DFT results

| Crystal | Symmetry | System | Functional | Theoretical minimum direct energy gap [eV] |
|---|---|---|---|---|
| Ba2GeO2Te2 | P21/m | - | r2SCAN | 1.365 |
| niobium(III) oxide(10-11) surface | R-3 | 12.5 Å thick film | N12-SX | 1.130 |